Computed values

La2CuGe2 (C2/m, #12) by r2SCAN -> La 5d electron count per atom (filled states) 2.2, mean energy of the filled lanthanum 5d states measured from the Fermi level -2.05 eV, La 4f electron count per atom (filled states) 0.2, mean energy of the filled lanthanum 4f states measured from the Fermi level -1.57 eV, Cu 3d electron count per atom (filled states) 9.7, mean energy of the filled copper 3d states measured from the Fermi level -3.26 eV
LiSr2ReO6 (I4/m, #87) by r2SCAN -> Re 5d electron count per atom (filled states) 3.8, normalized first moment of the occupied Re 5d projected density of states about the VBM -4.82 eV, O 2p electron count per atom (filled states) 5.0, normalized first moment of the occupied O 2p projected density of states about the VBM -1.99 eV
Co2Ir (P6/mmm, #191) by r2SCAN -> Co 3d electron count per atom (filled states) 7.7, mean energy of the filled cobalt 3d states measured from the Fermi level -2.91 eV, Ir 5d electron count per atom (filled states) 8.1, mean energy of the filled iridium 5d states measured from the Fermi level -3.31 eV
Cs2Al2As2O7 (Imm2, #44) by r2SCAN -> As 4p electron count per atom (filled states) 1.8, normalized first moment of the occupied As 4p projected density of states about the VBM -3.80 eV, O 2p electron count per atom (filled states) 5.1, normalized first moment of the occupied O 2p projected density of states about the VBM -2.87 eV
YPt2Ga (P6_3/mmc, #194) by r2SCAN -> Y 4d electron count per atom (filled states) 2.0, mean energy of the filled yttrium 4d states measured from the Fermi level -2.95 eV, Pt 5d electron count per atom (filled states) 9.0, mean energy of the filled platinum 5d states measured from the Fermi level -3.45 eV, Ga 4s electron count per atom (filled states) 1.2, mean energy of the filled gallium 4s states measured from the Fermi level -7.11 eV
YIr2CuB (P4/mmm, #123) by r2SCAN -> Y 4d electron count per atom (filled states) 2.0, mean energy of the filled yttrium 4d states measured from the Fermi level -3.64 eV, Ir 5d electron count per atom (filled states) 8.0, mean energy of the filled iridium 5d states measured from the Fermi level -3.40 eV, Cu 3d electron count per atom (filled states) 9.7, mean energy of the filled copper 3d states measured from the Fermi level -3.68 eV
La3Ir8Sn (R3m) by r2SCAN -> Sn 5s electron count per atom (filled states) 1.5, mean energy of the filled tin 5s states measured from the Fermi level -7.07 eV, Sn 5p electron count per atom (filled states) 2.3, mean energy of the filled tin 5p states measured from the Fermi level -4.03 eV
NaZnSb (P4/nmm, #129) by r2SCAN -> Zn 3d electron count per atom (filled states) 10, mean energy of the filled zinc 3d states measured from the Fermi level -7.64 eV, Sb 5s electron count per atom (filled states) 1.8, mean energy of the filled antimony 5s states measured from the Fermi level -9.33 eV, Sb 5p electron count per atom (filled states) 4.6, mean energy of the filled antimony 5p states measured from the Fermi level -2.51 eV
La5Sn2Bi (I4/mcm, #140) by r2SCAN -> La 5d electron count per atom (filled states) 2.1, mean energy of the filled lanthanum 5d states measured from the Fermi level -1.48 eV, La 4f electron count per atom (filled states) 0.1, mean energy of the filled lanthanum 4f states measured from the Fermi level -1.18 eV, Sn 5s electron count per atom (filled states) 1.3, mean energy of the filled tin 5s states measured from the Fermi level -7.03 eV
Ba3Ga(BO3)3 (R-3, #148) by r2SCAN -> B 2p electron count per atom (filled states) 1.1, normalized first moment of the occupied B 2p projected density of states about the VBM -4.07 eV, O 2p electron count per atom (filled states) 5.1, normalized first moment of the occupied O 2p projected density of states about the VBM -2.40 eV
Ru (R-3m, #166) by r2SCAN -> Ru 4d electron count per atom (filled states) 7.1, mean energy of the filled ruthenium 4d states measured from the Fermi level -3.31 eV
YbTl (Pm-3m, #221) by r2SCAN -> Yb 5d electron count per atom (filled states) 1.6, mean energy of the filled ytterbium 5d states measured from the Fermi level -3.34 eV, Yb 4f electron count per atom (filled states) 13.8, mean energy of the filled ytterbium 4f states measured from the Fermi level -0.38 eV, Tl 6s electron count per atom (filled states) 1.2, mean energy of the filled thallium 6s states measured from the Fermi level -6.88 eV
Ba2AgN (R3m, #160) by r²SCAN+rVV10 -> Ba 5p electron count per atom (filled states) 5.9, normalized first moment of the occupied Ba 5p projected density of states about the VBM -12.80 eV, Ag 4d electron count per atom (filled states) 9.9, normalized first moment of the occupied Ag 4d projected density of states about the VBM -4.12 eV, N 2p electron count per atom (filled states) 4.7, normalized first moment of the occupied N 2p projected density of states about the VBM -0.95 eV
Cs2Sr2NpO6 (C2/m, #12) by r²SCAN+U -> Cs 5p electron count per atom (filled states) 5.9, normalized first moment of the occupied Cs 5p projected density of states about the VBM -7.72 eV, Np 6d electron count per atom (filled states) 1.7, normalized first moment of the occupied Np 6d projected density of states about the VBM -2.55 eV, Np 5f electron count per atom (filled states) 3.5, normalized first moment of the occupied Np 5f projected density of states about the VBM -1.03 eV
SrPdAu (C2/m) by r2SCAN -> Pd 4d electron count per atom (filled states) 9.6, mean energy of the filled palladium 4d states measured from the Fermi level -2.19 eV, Au 5d electron count per atom (filled states) 9.8, mean energy of the filled gold 5d states measured from the Fermi level -4.33 eV
TlCoInCl6 (C2, #5) by r²SCAN+U+rVV10 -> Tl 6s electron count per atom (filled states) 2.0, normalized first moment of the occupied Tl 6s projected density of states about the VBM -2.78 eV, Tl 6p electron count per atom (filled states) 0.7, Co 3d electron count per atom (filled states) 7.2, normalized first moment of the occupied Co 3d projected density of states about the VBM -3.14 eV, In 5s electron count per atom (filled states) 0.8
Ba3LaTa3O12 (R3m, #160) by r2SCAN -> Ba 5p electron count per atom (filled states) 5.9, normalized first moment of the occupied Ba 5p projected density of states about the VBM -10.02 eV, La 5d electron count per atom (filled states) 1.1, normalized first moment of the occupied La 5d projected density of states about the VBM -2.53 eV, La 4f electron count per atom (filled states) 0.2, normalized first moment of the occupied La 4f projected density of states about the VBM -1.63 eV
Nb6FeAl2 (P-62m, #189) by r2SCAN -> Nb 4d electron count per atom (filled states) 4.2, mean energy of the filled niobium 4d states measured from the Fermi level -1.93 eV, Fe 3d electron count per atom (filled states) 6.8, mean energy of the filled iron 3d states measured from the Fermi level -2.24 eV, Al 3p electron count per atom (filled states) 2.2, mean energy of the filled aluminum 3p states measured from the Fermi level -2.39 eV
Gd4B3C4 (P2/m, #10) by r2SCAN -> Gd 5d electron count per atom (filled states) 1.9, Gd 4f electron count per atom (filled states) 7.0, mean energy of the filled gadolinium 4f states measured from the Fermi level -4.73 eV, B 2p electron count per atom (filled states) 2.3, C 2p electron count per atom (filled states) 3.3, mean energy of the filled carbon 2p states measured from the Fermi level -3.14 eV
Na2SrCaCl6 (R3, #146) by r²SCAN+rVV10 -> Cl 3p electron count per atom (filled states) 5.8, normalized first moment of the occupied Cl 3p projected density of states about the VBM -0.84 eV
Ba5Rh3 (P6_3/mcm, #193) by r2SCAN -> Ba 5p electron count per atom (filled states) 5.9, mean energy of the filled barium 5p states measured from the Fermi level -13.90 eV, Rh 4d electron count per atom (filled states) 9.1, mean energy of the filled rhodium 4d states measured from the Fermi level -1.64 eV
SmAuAl (Pnma) by r2SCAN -> Sm 5d electron count per atom (filled states) 2.2, mean energy of the filled samarium 5d states measured from the Fermi level -2.37 eV, Au 5d electron count per atom (filled states) 9.5, mean energy of the filled gold 5d states measured from the Fermi level -5.28 eV, Al 3p electron count per atom (filled states) 2.4, mean energy of the filled aluminum 3p states measured from the Fermi level -2.49 eV
Ba2GaSe4 (P21/c) by r²SCAN+rVV10 -> Ba 5p electron count per atom (filled states) 6.0, normalized first moment of the occupied Ba 5p projected density of states about the VBM -12.45 eV, Ga 4s electron count per atom (filled states) 1.0, normalized first moment of the occupied Ga 4s projected density of states about the VBM -7.14 eV, Ga 4p electron count per atom (filled states) 1.8, Se 4p electron count per atom (filled states) 4.9
Ca2CuFeO3S (P4/nmm, #129) by r2SCAN -> S 3p electron count per atom (filled states) 5.2, normalized first moment of the occupied S 3p projected density of states about the VBM -3.88 eV
Cs3LaSb2O6 (P-3m1, #164) by r2SCAN -> Cs 5p electron count per atom (filled states) 5.9, normalized first moment of the occupied Cs 5p projected density of states about the VBM -7.29 eV, La 5d electron count per atom (filled states) 1.2, normalized first moment of the occupied La 5d projected density of states about the VBM -2.71 eV, La 4f electron count per atom (filled states) 0.2, normalized first moment of the occupied La 4f projected density of states about the VBM -1.68 eV
BaNi4Sb2 (R-3m, #166) by r2SCAN -> Sb 5p electron count per atom (filled states) 4.0, mean energy of the filled antimony 5p states measured from the Fermi level -3.78 eV
Pd2AgSn8 (C2/m, #12) by r2SCAN -> Pd 4d electron count per atom (filled states) 9.3, mean energy of the filled palladium 4d states measured from the Fermi level -3.56 eV, Ag 4d electron count per atom (filled states) 9.8, mean energy of the filled silver 4d states measured from the Fermi level -4.91 eV, Sn 5s electron count per atom (filled states) 1.6, mean energy of the filled tin 5s states measured from the Fermi level -6.90 eV
KOCN (R3m) by r2SCAN -> N 2p electron count per atom (filled states) 3.9, normalized first moment of the occupied N 2p projected density of states about the VBM -1.52 eV
MgCN2 (R-3m, #166) by r2SCAN -> C 2p electron count per atom (filled states) 1.9, normalized first moment of the occupied C 2p projected density of states about the VBM -5.05 eV, N 2p electron count per atom (filled states) 4.2, normalized first moment of the occupied N 2p projected density of states about the VBM -3.61 eV
Pt4Cu2In2B (I4/mmm, #139) by r2SCAN -> Pt 5d electron count per atom (filled states) 9.0, mean energy of the filled platinum 5d states measured from the Fermi level -4.09 eV, Cu 3d electron count per atom (filled states) 9.7, mean energy of the filled copper 3d states measured from the Fermi level -3.24 eV, In 5s electron count per atom (filled states) 1.2, mean energy of the filled indium 5s states measured from the Fermi level -7.05 eV
CaLa2YCo (P4/mmm, #123) by r2SCAN -> La 5d electron count per atom (filled states) 2.5, mean energy of the filled lanthanum 5d states measured from the Fermi level -1.48 eV, La 4f electron count per atom (filled states) 0.2, mean energy of the filled lanthanum 4f states measured from the Fermi level -1.20 eV, Y 4d electron count per atom (filled states) 1.8, mean energy of the filled yttrium 4d states measured from the Fermi level -1.21 eV
Mg5Ir (C2/m, #12) by r2SCAN -> Ir 5d electron count per atom (filled states) 8.7, mean energy of the filled iridium 5d states measured from the Fermi level -2.40 eV